- InGa2AlO6 (R3, rhombohedral): SevenNet-0 (machine-learned potential) second-order elastic constant C44 60.32 GPa, Poisson's ratio (Voigt–Reuss–Hill average) 0.324, polycrystalline longitudinal elastic wave velocity vl 6.840 km s⁻¹, S-wave velocity of the polycrystalline material 3.491 km s⁻¹, θD from the mean sound velocity 531.9 K
- TiHfCO (R3m, rhombohedral): SevenNet-l3i5 (machine-learned potential) second-order elastic constant C44 68.96 GPa, Poisson's ratio (Voigt–Reuss–Hill average) 0.307, polycrystalline longitudinal elastic wave velocity vl 5.607 km s⁻¹, S-wave velocity of the polycrystalline material 2.957 km s⁻¹, θD from the mean sound velocity 435.7 K
- CdHg3S2Se2 (P3m1, trigonal): PET-OMAD-S (machine-learned potential) second-order elastic constant C44 11.81 GPa
- Pb2SeTe (P4/mmm, tetragonal), 1.5 GPa: PET-OMat-S (machine-learned potential) second-order elastic constant C44 10.89 GPa, Poisson's ratio (Voigt–Reuss–Hill average) 0.306, polycrystalline longitudinal elastic wave velocity vl 3.098 km s⁻¹, S-wave velocity of the polycrystalline material 1.639 km s⁻¹, θD from the mean sound velocity 172.2 K